Calculated properties

compound & system & method & remark & log10(s$_r$) at 300 °C, with s$_r$ the reactive sticking coefficient without blocking by the layer \\
\hline
the reaction Ru(CO)5* → Ru(CO)4* + CO* on Ru(0001) precovered with 7.5 H per nm² & 1.59 nm² cell & harmonic transition-state theory on optB88-vdW//rev-vdW-DF2 & the same calculation in rev-vdW-DF2 missed its lab check on clean surfaces' barriers; may be too fast, as any rise to the separated fragments isn't counted & 0.0 \\
H$_2$O* dissociation to OH* + H* on Br/Mo(321) with 7.2 Br atoms/nm² & 1.11 nm² cell & harmonic transition-state theory on optB88-vdW//rev-vdW-DF2 & the same calculation in rev-vdW-DF2 missed its lab check on clean surfaces' barriers; any barrier to entering the layer is left out & -0.9 \\
N$_2$H$_4$* → 2 NH$_2$* on Cl-precovered Ir(111) (7.8 Cl/nm²) & 1.03 nm² cell & harmonic transition-state theory on r2SCAN+rVV10//rev-vdW-DF2 & the same calculation in rev-vdW-DF2 missed its lab check on clean surfaces' barriers; the search may have missed a lower arrangement of the layer; any barrier to entering the layer is left out; the saddle is mainly another motion than the bond's breaking & 0.0 \\